{"formula": "(001) As1 In1 Se1 surface", "sg": "Pnma", "case": "outermost layer Se, subsurface In", "xc": "r²SCAN+rVV10", "computed Eg,surf [eV]": 0.91}
{"formula": "(111) Ba2 Se4 Sn1 Sr1 surface", "sg": "P2/m", "case": "outermost layer Ba2 Se4 Sn1 Sr1, subsurface Ba2 Se4 Sn1 Sr1, from the bulk band edges", "xc": "r²SCAN+rVV10", "ionization potential (IP) [eV]": 4.09}
{"formula": "(110) Ge1 Sb2 Te4 surface", "sg": "Pbam", "case": "outermost layer Sb, subsurface 2 Te", "xc": "r²SCAN+rVV10", "isotropic surface stress f (tensile positive) [N/m]": 0.1}
{"formula": "Ga2TeS2", "sg": "Cc", "case": "Si on Ga's site, site 4a at 0 0.07 0", "xc": "r²SCAN+rVV10 with HSE06 band edges", "remark": "further charges may be stable", "charge-state transition level (−1/+1) referenced to the VBM [eV]": 2.04, "charge-state transition level (−1/+1) under the CBM [eV]": 0.49}
{"formula": "CaF2-type CoSi2", "case": "single platinum impurity atom", "xc": "DFT (r2SCAN)", "remark": "it replaces Co; with a chemical potential of -1.2 eV for the replaced atom", "solution energy referenced to the solute's elemental chemical potential [eV]": -1.43}
{"formula": "Te1 Zn1", "sg": "F-43m", "case": "(V_Te–Al_Zn) defect complex", "xc": "hybrid DFT (HSE06)", "remark": "the host may rearrange around Al_Zn–v_Te(0); the host may rearrange around Al_Zn–v_Te(-1); Al_Zn–v_Te can rearrange into a lower defect", "metastable charge-state transition level (−1/0) referenced to the VBM [eV]": 1.15, "metastable charge-state transition level (−1/0) under the CBM [eV]": 1.08}
{"formula": "Ag2 Ba1 O2", "sg": "I41/amd", "case": "V_Ag", "xc": "r²SCAN with HSE06 band edges", "zero-phonon transition energy for electron capture by the q = 0 defect [eV]": 2.59, "lattice relaxation energy for electron capture by the 0 charge state [eV]": 0.46, "average phonon energy ⟨ħω⟩ for electron trapping at a defect of charge 0 [meV]": 38, "lower bound on the HR factor for electron capture at charge 0": 12.3, "classical barrier for electron capture by multiphonon emission at a center of charge 0 [eV]": 2.46, "Eem (radiative e⁻ capture, initial charge 0) [eV]": 2.13}
{"formula": "(10-10) Ca1 Zn5 surface", "sg": "P6/mmm", "case": "outermost layer CaZn, subsurface Zn", "xc": "DFT (r2SCAN)", "vacuum work function [eV]": 3.14}
{"formula": "Cu1 S3 Sb1", "sg": "R-3", "case": "H_i, growth conditions most conducive to defect formation", "xc": "r²SCAN+rVV10 with HSE06 band edges", "remark": "further charges may be stable", "E_form (EF at midgap) [eV]": 0.53}
{"formula": "O9 Pb3 Ti2 Zr1", "sg": "Pmm2", "case": "H_i", "xc": "r²SCAN with HSE06 band edges", "charge-state transition level (−1/+1) referenced to the VBM [eV]": 2.72, "charge-state transition level (−1/+1) under the CBM [eV]": 0.66}
{"formula": "Mg9Si5", "sg": "P63/m", "case": "(10-10) surface, ending in half a plane of Si over 3 Mg", "xc": "DFT (r2SCAN)", "Δz of surface Si (positive away from the slab center) [Å]": -0.14}
{"formula": "IrAs3", "sg": "Im-3", "case": "Si on As's site", "xc": "hybrid DFT (HSE06)", "charge-state transition level (−1/0) referenced to the VBM [eV]": 0.00, "charge-state transition level (−1/0) under the CBM [eV]": 0.75}
{"formula": "Cu1 Ge1 S7 Y3", "sg": "P63", "case": "V_Cu, growth conditions most conducive to defect formation", "xc": "r²SCAN with HSE06 band edges", "E_form at the VBM (q = +1) [eV]": 0.64, "E_form at the VBM (q = -1) [eV]": 1.26}
{"formula": "Fe1 O6 Pt1 Sr2", "sg": "P21/c", "xc": "r²SCAN+U", "ΔEf [eV per atom]": -2.03}
{"formula": "Hf1 O4 Si1", "case": "migration of the P interstitial, zircon-type, 5+ charge state", "xc": "hybrid DFT (HSE06)", "remark": "r2SCAN's barrier changed by -0.31 eV from the smaller supercell to the larger, so it may not be converged in the cell's size; In r2SCAN a form with the displaced host atom further from the guest, or the host further rearranged, lies up to 0.6 eV below the lowest compact form; r2SCAN's value in the smaller cell, where this and the later corrections are taken, differs from the larger cell's by 0.31 eV; this method missed its lab check", "energy barrier to migration along [0 0 1] [eV]": 1.42}
{"formula": "O3 Sc2", "sg": "Ia-3", "case": "migration of the Zn interstitial, bixbyite, neutral charge state", "xc": "hybrid DFT (HSE06)", "ΔEm for 3D migration [eV]": 0.82}
{"formula": "ordered Mg0.25Hg0.25Zn0.5Se", "sg": "I-42m", "case": "F_Se, growth conditions most conducive to defect formation", "xc": "r²SCAN+rVV10 with HSE06 band edges", "E_form at the VBM (q = +1) [eV]": 0.90, "E_form at the VBM (q = -1) [eV]": 3.63}
{"formula": "NiAs-type FeSb", "sg": "P63/mmc", "case": "(10-10) surface, ending in Sb over 2 Fe", "xc": "DFT (r2SCAN)", "isotropic surface stress f (tensile positive) [N/m]": -0.7}
{"formula": "AgZnPS4", "sg": "Pna21", "case": "(100) surface, ending in 2 S over Zn", "xc": "DFT (r2SCAN)", "isotropic surface stress f (tensile positive) [N/m]": 0.2}
{"formula": "alpha-Zr", "sg": "P63/mmc", "case": "single palladium impurity atom", "xc": "DFT (r2SCAN)", "remark": "it replaces Zr", "solution energy referenced to the solute's elemental chemical potential [eV]": -0.53, "solution energy at the solubility limit [eV]": 0.94, "ΔV [Å³ per solute atom]": -12.2, "E_bind of the solute with its most strongly bound neighboring vacancy [eV]": 0.17}
{"formula": "B6P", "sg": "R-3m", "case": "neutral P vacancy, P-rich", "xc": "DFT (r2SCAN)", "unrelaxed formation energy E_f [eV]": 6.69, "ΔM_net [μB]": 1}
{"formula": "ScVO4", "sg": "Cmcm", "case": "interstitial V", "xc": "DD-RSH-CAM", "charge-state transition level (+3/+4) referenced to the VBM [eV]": 2.30, "charge-state transition level (+3/+4) under the CBM [eV]": 3.96, "charge-state transition level (+2/+3) referenced to the VBM [eV]": 2.99, "charge-state transition level (+2/+3) under the CBM [eV]": 3.27, "charge-state transition level (0/+2) referenced to the VBM [eV]": 3.55, "charge-state transition level (0/+2) under the CBM [eV]": 2.70}
{"formula": "(010) In4 Pb1 Sr3 surface", "sg": "Cmcm", "case": "outermost layer 2 Sr, subsurface 2 In", "xc": "DFT (r2SCAN)", "vacuum work function [eV]": 2.87}
{"formula": "Ca3(BO3)2", "sg": "R-3c", "case": "interstitial H, in the growth that favours it most", "xc": "r²SCAN with HSE06 band edges", "E_form (EF at midgap) [eV]": 2.01}